DFT results

harmonic transition-state theory on r2SCAN+rVV10//rev-vdW-DF2 run on decomposition of chemisorbed or physisorbed CH₃C(CH₃)NCCHN to surface-bound CH₃C(CH₂)NCCHN and H on Co/Si-terminated CoSi(100) (remark: the same calculation in rev-vdW-DF2 missed its lab check on barriers; the slab's lower magnetic state isn't used) finished: log10 k_fwd (s⁻¹) at 200 °C = 7.3, log10 k_fwd (s⁻¹) at 300 °C = 8.3, log10 k_fwd (s⁻¹) at 400 °C = 8.9, log10(k_rev/s⁻¹) at 300 °C, per site at unit coverages = 9.0
harmonic transition-state theory on RPBE//rev-vdW-DF2 run on decomposition of adsorbed SiCl₂N(C(CH₃)(NCH₃))(CH₃) to adsorbed Me-amd and SiCl₂ on Si-terminated IrSi(011) (lattice parameters b < a < c), Me-amd: N,N'-dimethylacetamidinate finished: log10 k_fwd (s⁻¹) at 200 °C = 1.5, log10 k_fwd (s⁻¹) at 300 °C = 3.3, log10 k_fwd (s⁻¹) at 400 °C = 4.5, log10(k_rev/s⁻¹) at 300 °C, per site at unit coverages = -1.4
harmonic transition-state theory on rev-vdW-DF2 run on elementary step BHF₂* + * → BHF* + F* on W(110) (remark: this method missed its lab check on barriers) finished: log10 k_fwd (s⁻¹) at 200 °C = 10.1, log10 k_fwd (s⁻¹) at 300 °C = 10.7, log10 k_fwd (s⁻¹) at 400 °C = 11.0, log10(k_rev/s⁻¹) at 300 °C, per site at unit coverages = 7.0, log10 of the probability of reaction per surface impingement from the gas at 300 °C = 0.0
harmonic transition-state theory on r2SCAN+rVV10//rev-vdW-DF2 run on the reaction CHCHCHCHCHO* + O* → CHCHCHCHCO* + OH* on Co(0001) (remark: the same calculation in rev-vdW-DF2 missed its lab check on barriers; its magnetic state may differ from rev-vdW-DF2's) finished: log10 of the forward rate coefficient in s⁻¹ per surface site at 200 °C, for unit coverages of the reactants = 1.1, log10 of the forward rate coefficient in s⁻¹ per surface site at 300 °C, for unit coverages of the reactants = 3.3, log10 of the forward rate coefficient in s⁻¹ per surface site at 400 °C, for unit coverages of the reactants = 4.8, log10(k_rev/s⁻¹) at 300 °C, per site at unit coverages = 4.7
harmonic transition-state theory on RPBE//rev-vdW-DF2 run on reaction Al(Me-amd)(CH3)* → Al(Me-amd)* + CH3* on Al-terminated θ-CuAl2(001), Me-amd: N,N'-dimethylacetamidinate (remark: the barrier may be too low, as DFT didn't follow the whole path) finished: log10 k_fwd (s⁻¹) at 200 °C = 7.4, log10 k_fwd (s⁻¹) at 300 °C = 8.9, log10 k_fwd (s⁻¹) at 400 °C = 9.9, log10(k_rev/s⁻¹) at 300 °C, per site at unit coverages = 12.3
harmonic transition-state theory on rev-vdW-DF2 run on surface step AlH(CH₃)₂Cl* + Ti(CH₃)Cl₂* → Ti(CH₃)₂Cl₂* + AlH(CH₃)Cl* on the aluminum-terminated (110) face of Al₃Ti (remark: this method missed its lab check on barriers) finished: log10 of the forward rate coefficient in s⁻¹ per surface site at 200 °C, for unit coverages of the reactants = 6.8, log10 of the forward rate coefficient in s⁻¹ per surface site at 300 °C, for unit coverages of the reactants = 7.7, log10 of the forward rate coefficient in s⁻¹ per surface site at 400 °C, for unit coverages of the reactants = 8.4, log10(k_rev/s⁻¹) at 300 °C, per site at unit coverages = 5.0
harmonic transition-state theory on RPBE//rev-vdW-DF2 run on reaction MoCp(CO)2* → Mo(CO)2* + (Cp)* on Mo(110) precovered with 11.4 O per nm², lateral cell area: 1.75 nm² (remark: the layer has a lower arrangement that the search missed; the barrier may be far too high, as the path may not begin at the reactant's lowest pose) finished: log10 k_fwd (s⁻¹) at 200 °C = -27.4, log10 k_fwd (s⁻¹) at 300 °C = -19.9, log10 k_fwd (s⁻¹) at 400 °C = -14.6
harmonic transition-state theory on optB88-vdW//rev-vdW-DF2 run on the reaction SiF* → F* + Si* on Ir(211) (remark: the same calculation in rev-vdW-DF2 missed its lab check on barriers) finished: log10 k_fwd (s⁻¹) at 200 °C = -7.0, log10 k_fwd (s⁻¹) at 300 °C = -3.5, log10 k_fwd (s⁻¹) at 400 °C = -1.0, log10(k_rev/s⁻¹) at 300 °C, per site at unit coverages = 6.8
harmonic transition-state theory on RPBE//rev-vdW-DF2 run on dissociation of adsorbed CH₂NH into CH₂N* and H* on Si-terminated NiSi₂(111) finished: log10 k_fwd (s⁻¹) at 200 °C = 1.4, log10 k_fwd (s⁻¹) at 300 °C = 3.4, log10 k_fwd (s⁻¹) at 400 °C = 4.8, log10(k_rev/s⁻¹) at 300 °C, per site at unit coverages = 2.6, log10 of the probability of reaction per surface impingement from the gas at 300 °C = -7.6
harmonic transition-state theory on rev-vdW-DF2 run on elementary step C₂H₂* + * → CHC* + H* on Ni(111) (remark: this method missed its lab check on barriers) finished: log10 k_fwd (s⁻¹) at 200 °C = 2.8, log10 k_fwd (s⁻¹) at 300 °C = 4.8, log10 k_fwd (s⁻¹) at 400 °C = 6.1, log10(k_rev/s⁻¹) at 300 °C, per site at unit coverages = 6.6, log10 of the probability of reaction per surface impingement from the gas at 300 °C = 0.0
harmonic transition-state theory on r2SCAN+rVV10//rev-vdW-DF2 run on surface reaction W(CO)₂_ads → W(CO)_ads + CO_ads on tetragonal WSi₂(112), Si termination (remark: the same calculation in rev-vdW-DF2 missed its lab check on barriers) finished: log10 k_fwd (s⁻¹) at 200 °C = -3.2, log10 k_fwd (s⁻¹) at 300 °C = -0.5, log10 k_fwd (s⁻¹) at 400 °C = 1.4, log10(k_rev/s⁻¹) at 300 °C, per site at unit coverages = 12.6
harmonic transition-state theory on RPBE//rev-vdW-DF2 run on elementary step CH₂CHCHCH₂O* + * → CH₂CHCHCHO* + H* on Rh(111) finished: log10 k_fwd (s⁻¹) at 200 °C = 11.8, log10 k_fwd (s⁻¹) at 300 °C = 12.1, log10 k_fwd (s⁻¹) at 400 °C = 12.3, log10(k_rev/s⁻¹) at 300 °C, per site at unit coverages = 5.9
harmonic transition-state theory on RPBE//rev-vdW-DF2 run on reaction Ru(Me-amd)* + O* → Ru* + CH3NC(CH3)(O)NCH3* on Ru(0001), Me-amd: N,N'-dimethylacetamidinate (remark: the saddle is only one stage's, and another may be higher; DFT didn't follow the whole path) finished: log10 of the forward rate coefficient in s⁻¹ per surface site at 200 °C, for unit coverages of the reactants = -13.0, log10 of the forward rate coefficient in s⁻¹ per surface site at 300 °C, for unit coverages of the reactants = -8.7, log10 of the forward rate coefficient in s⁻¹ per surface site at 400 °C, for unit coverages of the reactants = -5.6, log10(k_rev/s⁻¹) at 300 °C, per site at unit coverages = 2.2
harmonic transition-state theory on optB88-vdW//rev-vdW-DF2 run on reaction MoOCl4* + SiH3* → MoOCl3* + SiH3Cl* on Mo/Si-terminated tetragonal MoSi2(110) (remark: the same calculation in rev-vdW-DF2 missed its lab check on barriers; the barrier may be too low, as DFT didn't follow the whole path) finished: log10 of the forward rate coefficient in s⁻¹ per surface site at 200 °C, for unit coverages of the reactants = 9.3, log10 of the forward rate coefficient in s⁻¹ per surface site at 300 °C, for unit coverages of the reactants = 9.9, log10 of the forward rate coefficient in s⁻¹ per surface site at 400 °C, for unit coverages of the reactants = 10.3, log10(k_rev/s⁻¹) at 300 °C, per site at unit coverages = 4.6
harmonic transition-state theory on optB88-vdW//rev-vdW-DF2 run on the reaction Al(N(CH3)2)* → Al* + N(CH3)2* on Al-terminated Al3Ta(110) (remark: the same calculation in rev-vdW-DF2 missed its lab check on barriers) finished: log10 k_fwd (s⁻¹) at 200 °C = 10.3, log10 k_fwd (s⁻¹) at 300 °C = 11.0, log10 k_fwd (s⁻¹) at 400 °C = 11.4, log10(k_rev/s⁻¹) at 300 °C, per site at unit coverages = 7.3
harmonic transition-state theory on r2SCAN+rVV10//rev-vdW-DF2 run on the reaction Al(CH3CH(CH2)CH3)Cl2* → AlCl2* + CH3CH(CH2)CH3* on Al-terminated RuAl(100) (remark: the same calculation in rev-vdW-DF2 missed its lab check on barriers) finished: log10 k_fwd (s⁻¹) at 200 °C = 0.5, log10 k_fwd (s⁻¹) at 300 °C = 2.7, log10 k_fwd (s⁻¹) at 400 °C = 4.3, log10(k_rev/s⁻¹) at 300 °C, per site at unit coverages = 8.9, log10 of the probability of reaction per surface impingement from the gas at 300 °C = 0.0
harmonic transition-state theory on rev-vdW-DF2 run on reaction HiPr-amd* → iPr-amd* + H* on Ni-terminated δ-Ni2Si(100) (axes b < a < c), HiPr-amd: N,N'-diisopropylacetamidine, iPr-amd: N,N'-diisopropylacetamidinate (remark: this method missed its lab check on barriers) finished: log10 k_fwd (s⁻¹) at 200 °C = 3.3, log10 k_fwd (s⁻¹) at 300 °C = 5.1, log10 k_fwd (s⁻¹) at 400 °C = 6.4, log10(k_rev/s⁻¹) at 300 °C, per site at unit coverages = 3.8, log10 of the probability of reaction per surface impingement from the gas at 300 °C = 0.0
harmonic transition-state theory on RPBE//rev-vdW-DF2 run on the reaction CH3C(CH)CH* → CH3C(C)CH* + H* on N-terminated ε-TaN(10-11) (remark: the barrier may be far too high, as the path may not begin at the reactant's lowest pose) finished: log10 k_fwd (s⁻¹) at 200 °C = 3.5, log10 k_fwd (s⁻¹) at 300 °C = 5.1, log10 k_fwd (s⁻¹) at 400 °C = 6.2, log10(k_rev/s⁻¹) at 300 °C, per site at unit coverages = 3.7
harmonic transition-state theory on r2SCAN+rVV10//rev-vdW-DF2 run on the reaction Al(CH3)3* → Al(CH3)2* + CH3* on Al/Ni-terminated NiAl(110) precovered with 1.2 acac per nm², 1.64 nm² cell, acac: acetylacetonate (remark: the same calculation in rev-vdW-DF2 missed its lab check on clean surfaces' barriers; may be too fast, as any rise to the separated fragments isn't counted) finished: log10 k_fwd (s⁻¹) at 200 °C = 12.4, log10 k_fwd (s⁻¹) at 300 °C = 12.6, log10 k_fwd (s⁻¹) at 400 °C = 12.8, log10 of the reactive uptake coefficient at 300 °C, excluding site blocking by the layer = 0.0
harmonic transition-state theory on r2SCAN+rVV10//rev-vdW-DF2 run on dissociation of adsorbed SiCl₃OH into SiCl₂OH* and Cl* on Si-terminated Mo₃Si(110) (remark: the same calculation in rev-vdW-DF2 missed its lab check on barriers; DFT didn't follow the whole path) finished: log10 k_fwd (s⁻¹) at 200 °C = 9.0, log10 k_fwd (s⁻¹) at 300 °C = 9.5, log10 k_fwd (s⁻¹) at 400 °C = 9.9, log10(k_rev/s⁻¹) at 300 °C, per site at unit coverages = 3.2, log10 of the probability of reaction per surface impingement from the gas at 300 °C = -2.2
harmonic transition-state theory on r2SCAN+rVV10//rev-vdW-DF2 run on ScI₂* + H* → ScI* + HI* on Al₃Sc(111) (Al/Sc termination) (remark: the same calculation in rev-vdW-DF2 missed its lab check on barriers; no saddle, and the path may rise further) finished: log10 of the forward rate coefficient in s⁻¹ per surface site at 200 °C, for unit coverages of the reactants = -16.0, log10 of the forward rate coefficient in s⁻¹ per surface site at 300 °C, for unit coverages of the reactants = -10.7, log10 of the forward rate coefficient in s⁻¹ per surface site at 400 °C, for unit coverages of the reactants = -6.9
harmonic transition-state theory on RPBE//rev-vdW-DF2 run on SiClF₂(ads) → SiF₂(ads) + Cl(ads) on C54-TiSi₂(131) (Si/Ti termination, a < b < c) finished: log10 k_fwd (s⁻¹) at 200 °C = 12.2, log10 k_fwd (s⁻¹) at 300 °C = 12.2, log10 k_fwd (s⁻¹) at 400 °C = 12.2, log10(k_rev/s⁻¹) at 300 °C, per site at unit coverages = 6.5
harmonic transition-state theory on rev-vdW-DF2 run on elementary step SiH₄* + * → SiH₃* + H* on Cu(111) (remark: this method missed its lab check on barriers) finished: log10 k_fwd (s⁻¹) at 200 °C = 13.0, log10 k_fwd (s⁻¹) at 300 °C = 13.1, log10 k_fwd (s⁻¹) at 400 °C = 13.1, log10(k_rev/s⁻¹) at 300 °C, per site at unit coverages = 8.8, log10 of the probability of reaction per surface impingement from the gas at 300 °C = -0.2
harmonic transition-state theory on rev-vdW-DF2 run on the reaction RuO3(OH)* → RuO4* + H* on Ru/Si-terminated CsCl-type RuSi(110) (remark: this method missed its lab check on barriers) finished: log10 k_fwd (s⁻¹) at 200 °C = -0.2, log10 k_fwd (s⁻¹) at 300 °C = 2.1, log10 k_fwd (s⁻¹) at 400 °C = 3.7, log10(k_rev/s⁻¹) at 300 °C, per site at unit coverages = 4.8
harmonic transition-state theory on optB88-vdW//rev-vdW-DF2 run on acac(ads) → CH₃C(O)CHC(CH₂)O(ads) + H(ads) on NiSi(111) with mixed Ni/Si termination, acac: acetylacetonate (remark: the same calculation in rev-vdW-DF2 missed its lab check on barriers) finished: log10 k_fwd (s⁻¹) at 200 °C = 5.7, log10 k_fwd (s⁻¹) at 300 °C = 6.9, log10 k_fwd (s⁻¹) at 400 °C = 7.7, log10(k_rev/s⁻¹) at 300 °C, per site at unit coverages = 4.6
harmonic transition-state theory on optB88-vdW//rev-vdW-DF2 run on reaction Ti(N(CH3)2)2CpN* → Ti(N(CH3)2)2(Cp)* + N* on N/Ti-terminated TiN(100) (remark: the same calculation in rev-vdW-DF2 missed its lab check on barriers; a much lower path may exist; DFT didn't follow the whole path) finished: log10 k_fwd (s⁻¹) at 200 °C = -13.6, log10 k_fwd (s⁻¹) at 300 °C = -9.0, log10 k_fwd (s⁻¹) at 400 °C = -5.8, log10(k_rev/s⁻¹) at 300 °C, per site at unit coverages = 5.3